crystal	space group	system	functional	work function Φ [eV]
V3Re	Fm-3m	(210) surface	r2SCAN	4.18
(1 1 4) Cu$_{4}$Pr$_{3}$Si$_{4}$ surface	No. 71	-	r2SCAN	3.68
(1 5 1) B$_{3}$Nb$_{2}$ surface	No. 63	-	r2SCAN	3.93
(1 1 1) Al$_{6}$Fe surface	No. 63	no spin	r2SCAN	4.32
(1 1 0) eta-manganese(II) nitride surface	-	-	r2SCAN	3.54
Sc5Ge4	Pnma	(010) surface	r2SCAN	4.88
(1 1 0) CN$_{2}$Ti$_{6}$ surface	No. 136	-	r2SCAN	3.55
(2 1 0) CuNb$_{2}$Si$_{2}$ surface	No. 127	-	r2SCAN	3.86
(1 1 2) Fe$_{6}$IrSi surface	No. 123	-	r2SCAN	4.81
(1 1 6) As$_{2}$Pd$_{7}$Y surface	No. 139	-	r2SCAN	4.56
(1 3 0) BeMo surface	No. 63	-	r2SCAN	4.59
(0 0 1) N$_{4}$OTi$_{5}$ surface	No. 87	-	r2SCAN	2.62
(2 1 0) HfRh surface	No. 221	-	r2SCAN	3.80
(0 1 3) CoTiZr surface	No. 62	no spin	r2SCAN	3.76
(10$\bar{1}$7) Mo$_{3}$N$_{2}$ surface	No. 166	-	r2SCAN	4.17
(1 1 6) Cu$_{2}$Si$_{2}$Th surface	No. 139	-	r2SCAN	3.90
(1 1 0) tetragonal platinum(II) oxide surface	-	-	r2SCAN	6.19
(1 1 $\bar{1}$) La$_{2}$Tc$_{2}$U surface	No. 15	-	r2SCAN+rVV10	3.01
(2 1 0) LaPd$_{4}$Sb$_{2}$ surface	No. 136	-	r2SCAN	3.59
(1 0 3) SiTe$_{2}$Y$_{3}$ surface	No. 71	-	r2SCAN+rVV10	3.23
(2 1 1) Al$_{2}$NNb$_{3}$ surface	No. 213	-	r2SCAN	3.71
(3 1 0) B2 TcTi surface	-	-	r2SCAN	3.72
(0 2 1) Cu$_{4}$SSe$_{5}$ surface	No. 59	-	r2SCAN	5.28
V3Zn	Pm-3n	(100) surface	r2SCAN	3.99